* C-type Sc2O3, substitutional Pt on the Sc site (Pt_Sc), 24d Wyckoff site with 6 oxygen neighbors, average site–O distance 2.12 Å: r²SCAN (remark: the spin is unsure) number of unpaired electrons in the +2 charge state 1, number of unpaired electrons in the +1 charge state 0.0, number of unpaired electrons in the 0 charge state 1, number of unpaired electrons in the -1 charge state 0.0, number of unpaired electrons in the -3 charge state 0.0, μ_Pt in the PAW sphere at defect charge state q = +2 0.42 μB
* metathesis reaction WBr5 + SiH2Cl2 → WHBr4 + SiHBrCl2 in the gas phase: PW6B95-D3(BJ)//ωB97X-D3(BJ) (remark: not checked against measurements; strong spin-orbit coupling is left out) enthalpy of reaction at 298 K -4.5 kJ mol⁻¹
* monoclinic ZrO2 (P21/c), Al on Zr's site next to Cl on O's site, charge -1, spin 1/2, on the O site with 3 Zr at a mean 2.09 Å, about C1 symmetry: HSE06 spin population summed over all Al atoms 0.00 electrons, spin population summed over all Cl atoms 0.01 electrons, spin population summed over all O atoms 0.29 electrons, spin population summed over all Zr atoms 0.70 electrons
* Cl-doped anatase TiO2 (I41/amd) with 3.12% of the O sites substituted (1.8×10²¹ cm⁻³), q = 0 dopants in a periodic supercell, undoped-host r2SCAN lattice parameters, site symmetry Cs, scalar-relativistic: r²SCAN (remark: not checked against measurements) calculated band gap Eg of the undoped host 2.548 eV